DFT results

compound	case	method	remark	result
(111) surface of TiN with a full NH overlayer where the next nitrogen layer would lie	surface N atom (bonded to H and 3 Ti, and to Al of the adsorbate; 0.2 Å above the adsorbate-free surface's top heavy atom) beside the adsorbed product of the step N-H* + AlCl3 → N-AlCl2* + HCl, at a coverage of 1.08/nm²	PBEsol ΔSCF on r2SCAN+rVV10 geometries	its lab check passed, but had no case like this; an idealized termination; the product may have lower forms	N 1s BE (vs. E<sub>F</sub>, one-point calibration to experiment) 397.36 eV; N 1s chemical shift referenced to the substrate's own N 1s line -0.08 eV
p(2×2) asymmetric-dimer reconstruction of clean Si(100)	N atom (in C8H21N2Si; bonded to H, C and Si, and to Si of the surface) of reacted SiH2(NHtBu)2 (split into C8H21N2Si (on Si) and H (on Si)), at a coverage of 0.42/nm²	HSE06 ΔSCF on r2SCAN+rVV10 geometries	its lab check passed, but had no case like this; other products may be lower	N 1s BE (vs. E<sub>vac</sub> of the adsorbate-free surface, one-point calibration to experiment) 404.78 eV
hydroxylated monoclinic HfO2(-111), with 2.3 terminal OH, 2.3 bridging OH and 2.3 H2O per nm²	N atom (bonded to 2 C and Hf; N-C 1.45 Å, N-Hf 2.07 Å; one of 2 alike) of intact adsorbed Hf(NMe2)4, coverage 0.76 per nm²	PBEsol ΔSCF on r2SCAN+rVV10 geometries	its lab check passed, but had no case like this; at best metastable, as a reacted form is lower; a bond of the surface opens	N 1s BE (vs. E<sub>vac</sub> of the adsorbate-free surface, one-point calibration to experiment) 402.35 eV
clean (0001)-oriented α-Al<sub>2</sub>O<sub>3</sub> surface	N atom (bonded to 2 C and Si, and to Al of the surface; one of 2 alike) of intact adsorbed SiH2(NMe2)2, at a coverage of 0.73/nm²	PBEsol ΔSCF on r2SCAN+rVV10 geometries	its lab check passed, but had no case like this; partly dissociated, with a bond stretched by over 18%; a bond of the surface opens	N 1s BE (vs. E<sub>vac</sub> of the adsorbate-free surface, one-point calibration to experiment) 403.91 eV
bare Si0.5Ge0.5(100), with buckled dimers (p(2×2))	N atom (bonded to 2 C and Si) of intact adsorbed SiMe2(NMe2)2, coverage 0.82 per nm²	r2SCAN ΔSCF on r2SCAN+rVV10 geometries	its lab check passed, but had no case like this; one random arrangement of the alloy; at best metastable, as a reacted form is lower	N 1s BE (vs. E<sub>vac</sub> of the adsorbate-free surface, one-point calibration to experiment) 404.52 eV
clean (10-10)-oriented AlN surface	surface N atom (bonded to 3 Al, and to Si of the adsorbate; 0.1 Å above the adsorbate-free surface's top heavy atom) beside the adsorbed product of the step SiH3(NiPr2) → SiH3* + NiPr2*, at a coverage of 1.08/nm²	HSE06 ΔSCF on r2SCAN+rVV10 geometries	its lab check passed, but had no case like this; the product may have lower forms	N 1s BE (vs. E<sub>vac</sub> of the adsorbate-free surface, one-point calibration to experiment) 402.17 eV; N 1s chemical shift referenced to the substrate's own N 1s line 1.05 eV
OH-terminated m-ZrO<sub>2</sub>(001) (7.5 bridging OH nm⁻²)	N atom (in C8H26HfN4; bonded to H, 2 C and Hf) of reacted Hf(NMe2)4 (turned into C8H26HfN4 (with H2 from the slab, on O)), at a coverage of 0.93/nm²	PBEsol ΔSCF on r2SCAN+rVV10 geometries	its lab check passed, but had no case like this; other products may be lower	N 1s BE (vs. E<sub>vac</sub> of the adsorbate-free surface, one-point calibration to experiment) 405.24 eV
bare (0001) β-Si<sub>3</sub>N<sub>4</sub>	surface N atom (bonded to 2 Si, and to Al of the adsorbate; 0.4 Å below the adsorbate-free surface's top heavy atom; one of 3 alike) beside reacted AlEt3 (split into Al (on N) and 3 × C2H5 (on Si)), at a coverage of 0.67/nm²	r2SCAN ΔSCF on r2SCAN+rVV10 geometries	its lab check passed, but had no case like this; the surface is metastable, as it has a lower form; other products may be lower	N 1s BE (vs. E<sub>vac</sub> of the adsorbate-free surface, one-point calibration to experiment) 402.42 eV; N 1s chemical shift referenced to the substrate's own N 1s line -0.22 eV; initial-state contribution to the N 1s core-level shift relative to the substrate peak -0.13 eV; final-state term of ΔE<sub>B</sub>(N 1s) relative to the substrate peak -0.09 eV
bare Ir(111)	N atom (bonded to C and Ta, and to Ir of the surface) of intact adsorbed Ta(NtBu)(NEt2)3, coverage 0.63 per nm²	PBEsol ΔSCF on r2SCAN+rVV10 geometries	its lab check passed, but had no case like this	N 1s BE (vs. E<sub>F</sub>, one-point calibration to experiment) 397.13 eV
α-cristobalite SiO2(101) with 4.9 single silanols per nm²	N atom (in a molecule with no bond to the surface; bonded to 2 C and Mo; accepting an H bond from O; one of 2 alike) of intact adsorbed Mo(NtBu)2(NMe2)2, coverage 0.61 per nm²	r2SCAN ΔSCF on r2SCAN+rVV10 geometries	its lab check passed, but had no case like this	N 1s BE (vs. E<sub>vac</sub> of the adsorbate-free surface, one-point calibration to experiment) 403.92 eV